Calculated properties

Formula  Symmetry  Case  Method  Remark  Result
Ni3Al5  P4/mmm  -2% biaxial strain in the (001) plane  EAM (force field)  doubtful: it relaxed to a cell whose proportions differ from the given one's by over 8%  energy relative to the unstrained structure 3.361 meV atom⁻¹; mean in-plane normal stress in the tension-positive convention -2.262 GPa
TaWTe4  P-6m2  +0.75% shear strain between [1-100] and [0001]  rev-vdW-DF2  -  calculated electronic band gap 0.00 eV
rhombohedral GdInN2  R-3m, #166  (0001) biaxial strain, ε = +3%  WC  -  net magnetization 1.75 μ_B/atom
Pb2HfTiO6  Pmm2  -  PBE  -  softest optical mode frequency at q = 0 (negative if unstable) -45.45 1/cm; average ε∞ 6.290; n∞ (orientational average) 2.508